Q: What does BEEF-vdW give for tetragonal FePdPtV in I-4m2 (remark: doubtful)?
A: The density of states within about 0.4 eV of the Fermi energy is 0.943 states/eV per atom, the electron spin polarization in an energy window around E_F is -62.55 % and the maximum site-projected spin moment is 2.672 Bohr magnetons.

Q: What does r2SCAN+D3(BJ) give for Sc4S3 in Cmmm?
A: The density of states within about 0.4 eV of the Fermi energy is 0.518 states/eV per atom.

Task: estimate the hybrid DFT (HSE06) result for orthorhombic AgPtZn7 in Fmm2.
Answer: density of states within about 0.4 eV of the Fermi energy 0.214 states/eV per atom and mixing enthalpy with respect to I4/mmm PtZn8 and I4/mmm PtAg8 -28.27 meV atom⁻¹

Task: estimate the DFT (r2SCAN) result for cubic Ba4CaO12Sn3 in Im-3m.
Answer: density of states within about 0.4 eV of the Fermi energy 0.726 states/eV per atom

Task: estimate the vdW-DF3-opt1 result for Au on the Pt site (AuPt) (site 2 of 2) in trigonal Pd7Pt4Rh in P-3m1 (Au doping level: 25%).
Answer: density of states within about 0.4 eV of the Fermi energy 1.555 states/eV per atom

Task: estimate the hybrid DFT (HSE06) result for a neutral Zr antisite on the Co site (ZrCo) in cubic Co4NbZr in F-43m (24-atom host supercell).
Answer: density of states within about 0.4 eV of the Fermi energy 0.585 states/eV per atom, electron spin polarization in an energy window around E_F 22.09 %, net spin magnetic moment per cell 21.67 Bohr magnetons and maximum site-projected spin moment 1.892 Bohr magnetons

Task: estimate the SOGGA11 result for orthorhombic Pd13Pt3 in Amm2.
Answer: density of states within about 0.4 eV of the Fermi energy 1.694 states/eV per atom

Q: What does r2SCAN-L give for the neutral Si self-interstitial (Si_{i}) in orthorhombic CoHfSi in Pnma (24-atom host supercell)?
A: The density of states within about 0.4 eV of the Fermi energy is 0.495 states/eV per atom.

Q: What does DFT (r2SCAN) give for cubic Co7Nb in Fm-3m?
A: The density of states within about 0.4 eV of the Fermi energy is 0.802 states/eV per atom, the electron spin polarization in an energy window around E_F is -61.79 % and the maximum site-projected spin moment is 2.080 Bohr magnetons.

Q: What does optB88-vdW give for a neutral missing Mg atom (VMg) (next to 10 Mg and 2 Y) in rhombohedral Mg5Y in R32 (24-atom host supercell)?
A: The density of states within about 0.4 eV of the Fermi energy is 0.652 states/eV per atom.

Q: What does r2SCAN+rVV10 give for a neutral Ag antisite on the Sc site (AgSc) in tetragonal AgFeSc2 in P4/mmm (32-atom host supercell)?
A: The density of states within about 0.4 eV of the Fermi energy is 0.504 states/eV per atom.

Q: What does DFT-PBEsol give for a neutral Sc antisite on the Ta site (ScTa) in tetragonal Co4Sc3Ta in P4/mmm (32-atom host supercell)?
A: The density of states within about 0.4 eV of the Fermi energy is 0.660 states/eV per atom, the electron spin polarization in an energy window around E_F is 13.48 %, the net spin magnetic moment per cell is 5.865 Bohr magnetons and the maximum site-projected spin moment is 0.546 Bohr magnetons.

Q: What does HSE06+D3(BJ) give for TiPt3Se8 in P-3m1 (remark: doubtful: the average over energy may be far from the value at the Fermi level itself, and can even change the other way)?
A: The density of states within about 0.4 eV of the Fermi energy is 0.132 states/eV per atom.

Q: What does hybrid DFT (HSE06) give for a neutral Sn antisite on the Hf site (SnHf) in monoclinic Hf2MoS8Sn in C2/m (24-atom host supercell)?
A: The density of states within about 0.4 eV of the Fermi energy is 0.229 states/eV per atom.

Task: estimate the SOGGA result for Sb on the Ti site (SbTi) in B11 AgTi (1 out of 16).
Answer: density of states within about 0.4 eV of the Fermi energy 0.635 states/eV per atom

Q: What does DFT (LDA) give for a neutral Zr antisite on the Hf site (ZrHf) in triclinic Hf2Se10Sn2Zr in P-1 (30-atom host supercell)?
A: The density of states within about 0.4 eV of the Fermi energy is 0.319 states/eV per atom.

Q: What does hybrid DFT (HSE06) give for monoclinic IPtSr2 in P2_1/m?
A: The density of states within about 0.4 eV of the Fermi energy is 0.331 states/eV per atom.

Task: estimate the hybrid DFT (HSE06) result for Sc4GeS2 in P21/m.
Answer: density of states within about 0.4 eV of the Fermi energy 0.459 states/eV per atom

Q: What does DFT-PBEsol give for Ca2MgAu4Ga3 in P-4m2?
A: The density of states within about 0.4 eV of the Fermi energy is 0.457 states/eV per atom.

Q: What does DFT-PBEsol give for hexagonal Ge3Y2Zn6 in P-62m?
A: The density of states within about 0.4 eV of the Fermi energy is 0.181 states/eV per atom, the Voigt–Reuss–Hill shear modulus is 55.17 GPa, the Hill-averaged Young's modulus is 137.5 GPa, the elastic stiffness c11 is 163.9 GPa, the elastic stiffness c12 is 60.96 GPa and the elastic stiffness c13 is 48.93 GPa.

Task: estimate the DFT (LDA) result for tetragonal Al5AuGaLa in P4mm.
Answer: density of states within about 0.4 eV of the Fermi energy 0.295 states/eV per atom

Q: What does rev-vdW-DF2 give for Ga on the Al site (GaAl) (next to 6 Al, 2 Nb, 2 Ti and 2 W) in tetragonal Al5NbTiW in P4/mmm (1 out of 20)?
A: The density of states within about 0.4 eV of the Fermi energy is 0.569 states/eV per atom.

Q: What does DFT (r2SCAN) give for a neutral missing In atom (VIn) in cubic CoInSb in F-43m (24-atom host supercell)?
A: The density of states within about 0.4 eV of the Fermi energy is 0.781 states/eV per atom.

Q: What does DFT (r2SCAN) give for rhombohedral Hf2N4NbZr in R-3m (remark: doubtful)?
A: The density of states within about 0.4 eV of the Fermi energy is 0.341 states/eV per atom.